Computed values

Calculations on NbIrGe in P-6m2 with PBEsol yield an elastic constant C13 of 108.4 GPa, an elastic constant C33 of 431.0 GPa, an elastic constant C44 of 95.17 GPa, a Drude plasma energy (mean over directions) of 3.694 eV, a Drude plasma energy (in the basal plane) of 3.896 eV and a Drude plasma energy (along c) of 3.251 eV.
With PBEsol, we obtain for W5Pt in Cmmm a volume of 16 Å³ per atom.
Calculations on TiAg2 in I4/mmm with OFR2 yield a net moment of 0.2 μB per atom.
Calculations on Cu2TiCl6 in R3 with r2SCAN+D3(BJ) yield an energy of formation of -1.3 eV per atom.
Calculations on strontium aluminum niobate in I4/m with optPBE-vdW (remark: doubtful) yield a volume of 12 Å³ per atom.
With r²SCAN, we obtain for NaLaSe2 in R-3m a static permittivity of 14.
Calculations on ordered Mg0.5Zn0.5Zr in P4/mmm with SG4 yield a volume of 19 Å³ per atom.
With PBEsol+D3, we obtain for Bi3O4Br in P4/mmm a hole mass (harmonic mean over directions) of 2.401 m_e, a shear modulus (Hill average) of 36.04 GPa, a Young's modulus (Hill average) of 92.95 GPa, an elastic constant C11 of 147.0 GPa and an elastic constant C12 of 86.11 GPa.
With PET-OMat-S (machine-learned potential), we obtain for V2Au in C2/m (-2.4% axial strain along [001] at fixed cross-section) (remark: without LO-TO splitting) a top optical phonon of 292 cm⁻¹.
With QSGW, we obtain for CdZn2S2Te in P3m1 a computed band gap of 1.8 eV.
With BEEF-vdW, we obtain for Ca2BiSb2 in Immm a volume of 32 Å³ per atom.
With PET-OMAD-S (machine-learned potential), we obtain for Ag3SbSe3 in R3c (remark: doubtful: it relaxed to a cell whose proportions differ from the given one's by over 8%; without LO-TO splitting) a top optical phonon of 211 cm⁻¹.
Calculations on Pt3CuAl2 in P4/mmm with PBEsol (remark: doubtful: the cell is unstable against strain in DFT) yield an elastic constant C11 of 213.0 GPa, an elastic constant C12 of 238.9 GPa, an elastic constant C13 of 153.8 GPa, an elastic constant C33 of 378.2 GPa and an elastic constant C44 of 89.55 GPa.
Calculations on Al2Te2ClBr in Cm with AFQMC yield a cohesive energy of 3.461 eV/atom.
Calculations on ZnCo3Ge2 in P6/mmm with LDA yield an energy of formation of -0.2 eV per atom.
Calculations on CuAsN2 in I-42d (in the CuPN2 lattice) with SCAN yield a computed smallest direct gap of 1.020 eV.
With LAK, we obtain for Pb4Hg2S3Se3 in C2/m a computed band gap of 0.2 eV.
With r²SCAN, we obtain for Au3In2Sn in R32 a resistivity times mean free path, ρλ (along c) of 8.369 10⁻¹⁶ Ω m².
Calculations on BaHOBr in P63mc with MACE-MPA-0 (machine-learned potential) yield an energy of formation of -2.2 eV per atom.
Calculations on Nb3Au in Pm-3n with WC yield a density of states within about 0.4 eV of the Fermi level of 1.167 states/eV per atom.
Calculations on InAl4SbAs4 in Imm2 (under 6 GPa) with r²SCAN (remark: doubtful) yield a static permittivity of 11.
With HSE06, we obtain for LaHSe2 in P21/m a computed band gap of 2.9 eV.
With PET-OMat-S (machine-learned potential), we obtain for Cu3TaSe3Te in R3m a volume of 24 Å³ per atom.
With LAK, we obtain for AgIn2AlF6 in Fm-3m a mean electron mass of 0.54 electron masses.
Calculations on Sc2TaZn6 in P6/mmm with optB88-vdW yield an energy of formation of -0.2 eV per atom.
Calculations on RhNiAl2 in Cmmm with PBEsol yield an energy of formation of -0.8 eV per atom.
Calculations on MgCd3S2Se2 in R3m with r²SCAN yield a hole mass (harmonic mean over directions) of 0.565 m_e.
With r2SCAN+D3(BJ)-ATM, we obtain for Zn2Cd3In2S8 in F222 a mean electron mass of 0.18 electron masses.
With r²SCAN, we obtain for ordered In0.8Ga0.2P in I-4 (remark: without LO-TO splitting) a top optical phonon of 354 cm⁻¹.
Calculations on BaCu2P4 in I4/mmm with HSE06 yield an elastic Debye temperature of 333.3 K.
With PET-OMat-S+D3(BJ) (machine-learned potential), we obtain for CdGa4As4Te in R3m a lowest optical phonon at the zone centre (negative if imaginary) of 22.84 cm⁻¹.
With PBEsol, we obtain for LaTi2Mn3 in P4/mmm a density of 7.061 g/cm³, a mean distance to the nearest neighbour of 2.648 Å, a lattice constant a of 3.016 Å, a lattice constant c of 10.33 Å and a mean distance from the La site to its 14 nearest neighbours of 3.177 Å.